formula  space group  case  functional  remark  result
tetragonal W₄Pt₅Cu  P4/mmm  -  DFT-HSE06  -  N(E) within ~0.2 eV of EF 0.470 states/eV per atom
tetragonal HfCoSi  I4/mmm  -  r²SCAN+rVV10  -  N(E) within ~0.2 eV of EF 0.547 states/eV per atom
orthorhombic VRh  Cmmm  -  DFT-HSE06  -  N(E) within ~0.2 eV of EF 0.262 states/eV per atom; average electron speed at the Fermi level 4.752 10⁵ m/s
orthorhombic Ba₆Mg₅Ag(010) surface  Cmmm  9.0 Å film  DFT-r2SCAN  doubtful  N(E) within ~0.2 eV of EF 1.144 states/eV per atom
trigonal Zr₂Pd₃NiAl₂  P3m1  -  SOGGA  -  N(E) within ~0.2 eV of EF 0.634 states/eV per atom
hexagonal Nb₂CN(112̄0) surface  P6₃/mmc  7.8 Å film  MS-PBEl  -  N(E) within ~0.2 eV of EF 0.522 states/eV per atom
monoclinic HgSn₃SbP(010) surface  P2₁/m  7.9 Å film  DFT-PBEsol  -  N(E) within ~0.2 eV of EF 0.385 states/eV per atom
La₂Rh₂Zn  -  film, in (001) orientation,, about 12 Å thick (on the ordered crystal's own axes), with Cu for the outermost Rh  DFT-HSE06  -  N(E) within ~0.2 eV of EF 0.551 states/eV per atom